β-Si3N4(0001) with 6.0 F and 6.0 NH per nm², C atom (in CH3; bonded to 3 H, and to Si of the surface) of reacted AlMe2(OiPr) (split into C4H10AlFO (with F from the slab, on F) and CH3 (on Si)), coverage 0.67 per nm² by PBEsol ΔSCF on r²SCAN+rVV10 geometries (remark: its lab check passed, but had no case like this; other products may be lower) => C 1s core ionization energy (relative to the vacuum level of the surface with no adsorbate, calibrated using one experimental peak) 289.22 eV
Si-terminated bare CoSi2(111) surface (outermost trilayer Si-Co-Si), C atom (bonded to 3 H and Si; one of 3 alike) of intact adsorbed SiMe3(OH), adsorbed at a surface density of 0.91 × 10¹⁴ per cm² by RPBE ΔSCF on r²SCAN+rVV10 geometries (remark: its lab check passed, but had no case like this; the hole is probably overscreened in this small cell) => carbon 1s electron binding energy below the Fermi level after calibration against a single experimental peak 284.70 eV
bare Ru(0001), C atom (bonded to 3 H and O) of intact adsorbed SiMe3(OMe), coverage 0.99 per nm² by PBEsol ΔSCF on r²SCAN+rVV10 geometries (remark: its lab check passed, but had no case like this) => carbon 1s electron binding energy below the Fermi level after calibration against a single experimental peak 285.94 eV
gaseous hydroxytrimethylsilane (SiMe3(OH)), C atom (bonded to 3 H and Si; one of 3 alike), isolated molecular species by r²SCAN ΔSCF on r²SCAN+rVV10 geometries => C 1s BE (vs. E_vac, one-point calibration to experiment) 289.89 eV, C 1s core-level shift with respect to C bound to 4 H atoms in gaseous CH4 -0.96 eV, initial-state component of the C 1s binding energy shift with respect to C coordinated by 4 H atoms in gaseous CH4 -0.17 eV, screening contribution to the C 1s binding energy shift with respect to C bound to 4 H atoms in gaseous CH4 -0.79 eV
monoclinic HfO2(-111) hydroxylated to 2.3 bridged and 2.3 terminal OH groups/nm², C atom (bonded to 2 H, N and C; one of 2 alike) of intact adsorbed trimethyl(pyrrolidino)silane, adsorbed at a surface density of 0.76 × 10¹⁴ per cm² by r²SCAN ΔSCF on r²SCAN+rVV10 geometries (remark: its lab check passed, but had no case like this) => C 1s core ionization energy (relative to the vacuum level of the surface with no adsorbate, calibrated using one experimental peak) 290.66 eV
bare (100)-oriented germanium surface with asymmetric dimers in a primitive (2×2) pattern, C atom (bonded to H and 2 C; one of 5 alike) of intact adsorbed aniline, adsorbed at a surface density of 0.78 × 10¹⁴ per cm² by PBEsol ΔSCF on r²SCAN+rVV10 geometries (remark: less sure, as electrons probably drifted into a level that the hole pulls down) => C 1s core ionization energy (relative to the vacuum level of the surface with no adsorbate, calibrated using one experimental peak) 289.91 eV
a-SiO2 with CH3 bonded to surface Si at 4.1 groups/nm², C atom (in CH3; bonded to 3 H, and to Si of the surface) of reacted AlMe3 (split into C2H6Al (on O) and CH3 (on Si)), adsorbed at a surface density of 0.69 × 10¹⁴ per cm² by PBEsol ΔSCF on r²SCAN+rVV10 geometries (remark: its lab check passed, but had no case like this; one small patch, and a learned potential made the glass; other products may be lower) => C 1s core ionization energy (relative to the vacuum level of the surface with no adsorbate, calibrated using one experimental peak) 289.27 eV
bare Cu(111) surface, C atom (in C5MoO5; bonded to O and Mo, and to Cu of the surface; one of 2 alike) of the adsorbed product of the step Mo(CO)6 → Mo(CO)5* + CO*, adsorbed at a surface density of 1.14 × 10¹⁴ per cm² by RPBE ΔSCF on r²SCAN+rVV10 geometries (remark: its lab check passed, but had no case like this; the product may have lower forms) => carbon 1s electron binding energy below the Fermi level after calibration against a single experimental peak 285.84 eV
bare (100)-oriented silicon surface with asymmetric dimers in a primitive (2×2) pattern, C atom (bonded to 3 H and Si; one of 3 alike) of intact adsorbed SiMe3(NMe2), adsorbed at a surface density of 0.85 × 10¹⁴ per cm² by PBEsol ΔSCF on r²SCAN+rVV10 geometries (remark: its lab check passed, but had no case like this) => C 1s core ionization energy (relative to the vacuum level of the surface with no adsorbate, calibrated using one experimental peak) 289.65 eV
am-InGaZnO4 with a surface OH concentration of 6.9 per nm², C atom (bonded to 3 H and Al; one of 2 alike) of intact adsorbed AlMe2(OiPr), adsorbed at a surface density of 0.86 × 10¹⁴ per cm² by HSE06 ΔSCF on r²SCAN+rVV10 geometries (remark: its lab check passed, but had no case like this; one small patch, and a learned potential made the glass; the surface is metastable, as it has a lower form; a bond of the surface opens) => C 1s core ionization energy (relative to the vacuum level of the surface with no adsorbate, calibrated using one experimental peak) 288.11 eV
bare Mo(110) surface, C atom (in C8H10O2Ru; bonded to 3 C and Ru; one of 2 alike) of the adsorbed product of the step Ru(dmbd)(CO)3 → Ru(dmbd)(CO)2* + CO* (dmbd = 2,3-dimethylbutadiene), adsorbed at a surface density of 0.89 × 10¹⁴ per cm² by RPBE ΔSCF on r²SCAN+rVV10 geometries (remark: its lab check passed, but had no case like this; the product may have lower forms; a charge-transfer final state, so the main line may lie higher) => carbon 1s electron binding energy below the Fermi level after calibration against a single experimental peak 284.66 eV
amorphous Al2O3 with 7.2 OH per nm², C atom (in a molecule with no bond to the surface; bonded to H and 2 C; one of 2 alike) of intact adsorbed pyrrole, coverage 0.90 per nm² by r²SCAN ΔSCF on r²SCAN+rVV10 geometries (remark: one small patch, and a learned potential made the glass; the surface is metastable, as it has a lower form; a bond of the surface opens) => C 1s core ionization energy (relative to the vacuum level of the surface with no adsorbate, calibrated using one experimental peak) 289.13 eV
bare TiN(100), C atom (in C9H24HfN3; bonded to 3 H and N; one of 3 alike) of the adsorbed product of the step Hf(NEtMe)4 → Hf(NEtMe)3* + NEtMe*, coverage 0.86 per nm² by PBEsol ΔSCF on r²SCAN+rVV10 geometries (remark: its lab check passed, but had no case like this; the product may have lower forms; the hole is probably overscreened in this small cell) => carbon 1s electron binding energy below the Fermi level after calibration against a single experimental peak 286.51 eV
gaseous butylamine (BuNH2), C atom (bonded to 3 H and C), isolated molecular species by r²SCAN ΔSCF on r²SCAN+rVV10 geometries => C 1s BE (vs. E_vac, one-point calibration to experiment) 290.55 eV, C 1s core-level shift with respect to C bound to 4 H atoms in gaseous CH4 -0.29 eV, initial-state component of the C 1s binding energy shift with respect to C coordinated by 4 H atoms in gaseous CH4 0.25 eV, screening contribution to the C 1s binding energy shift with respect to C bound to 4 H atoms in gaseous CH4 -0.54 eV
pristine (010) facet of Pnma NiSi (smallest lattice constant b), C atom (bonded to H and 2 C, and to Si of the surface) of intact adsorbed thiophene, adsorbed at a surface density of 0.89 × 10¹⁴ per cm² by PBEsol ΔSCF on r²SCAN+rVV10 geometries (remark: its lab check passed, but had no case like this; the thin slab distorts; the surface is metastable, as it has a lower form) => carbon 1s electron binding energy below the Fermi level after calibration against a single experimental peak 284.57 eV
bare (110) face of RuAl, C atom (in C2H6Si; bonded to 3 H and Si; one of 2 alike) of reacted SiMe2Cl2 (split into C2H6Si (on Ru) and 2 × Cl (on Al and Ru)), adsorbed at a surface density of 1.00 × 10¹⁴ per cm² by PBEsol ΔSCF on r²SCAN+rVV10 geometries (remark: its lab check passed, but had no case like this; other products may be lower) => carbon 1s electron binding energy below the Fermi level after calibration against a single experimental peak 283.51 eV
bare NiAl(110), C atom (bonded to 3 H and Al; one of 2 alike) of intact adsorbed AlHMe2, coverage 1.08 per nm² by RPBE ΔSCF on r²SCAN+rVV10 geometries (remark: its lab check passed, but had no case like this; partly dissociated, with a bond stretched by over 18%) => carbon 1s electron binding energy below the Fermi level after calibration against a single experimental peak 283.02 eV
Ir(111)-(2×2) with 0.25 ML of O in fcc sites, C atom (bonded to H, C and N, and to Ir of the surface) of intact adsorbed pyrrole, adsorbed at a surface density of 0.98 × 10¹⁴ per cm² by r²SCAN ΔSCF on r²SCAN+rVV10 geometries (remark: its lab check passed, but had no case like this; a bond of the surface opens) => carbon 1s electron binding energy below the Fermi level after calibration against a single experimental peak 285.08 eV
clean C54 TiSi2(001) surface, C atom (in C4H10Ga; bonded to 2 H, C and Ga, and to Ti of the surface) of reacted GaEt3 (split into C4H10Ga (on Si and Ti) and C2H5 (on Si and Ti)), adsorbed at a surface density of 0.64 × 10¹⁴ per cm² by r²SCAN ΔSCF on r²SCAN+rVV10 geometries (remark: its lab check passed, but had no case like this; the thin slab distorts; the surface is metastable, as it has a lower form; other products may be lower) => carbon 1s electron binding energy below the Fermi level after calibration against a single experimental peak 284.59 eV
hydroxylated monoclinic ZrO2(-111), with 4.5 bridging OH per nm², C atom (bonded to 2 C and O) of intact adsorbed hexafluoroacetylacetone (enol), coverage 0.75 per nm² by HSE06 ΔSCF on r²SCAN+rVV10 geometries (remark: its lab check passed, but had no case like this; at best metastable, as a reacted form is lower; a bond of the surface opens) => C 1s core ionization energy (relative to the vacuum level of the surface with no adsorbate, calibrated using one experimental peak) 292.09 eV
gaseous butanal, C atom (bonded to 2 H and 2 C; C-C 1.52 Å), isolated molecular species by HSE06 ΔSCF on r²SCAN+rVV10 geometries => C 1s BE (vs. E_vac, one-point calibration to experiment) 290.89 eV, C 1s core-level shift with respect to C bound to 4 H atoms in gaseous CH4 0.05 eV
bare W(110) surface, C atom (in C4H10Ga; bonded to 2 H, C and Ga) of reacted GaEt3 (split into C4H10Ga (on W) and C2H5 (on W)), adsorbed at a surface density of 0.88 × 10¹⁴ per cm² by r²SCAN ΔSCF on r²SCAN+rVV10 geometries (remark: its lab check passed, but had no case like this; other products may be lower) => carbon 1s electron binding energy below the Fermi level after calibration against a single experimental peak 283.62 eV
gaseous (diethylamino)trimethylsilane (SiMe3(NEt2)), C atom (bonded to 3 H and C; one of 2 alike), isolated molecular species by PBEsol ΔSCF on r²SCAN+rVV10 geometries => C 1s BE (vs. E_vac, one-point calibration to experiment) 290.23 eV, C 1s core-level shift with respect to C bound to 4 H atoms in gaseous CH4 -0.61 eV
bare (100) face of MgO, C atom (in C5H7O2; bonded to 3 H and C; one of 2 alike) of reacted acetylacetone (enol) (split into C5H7O2 (on Mg) and H (on O)), adsorbed at a surface density of 0.71 × 10¹⁴ per cm² by PBEsol ΔSCF on r²SCAN+rVV10 geometries (remark: other products may be lower) => C 1s core ionization energy (relative to the vacuum level of the surface with no adsorbate, calibrated using one experimental peak) 289.51 eV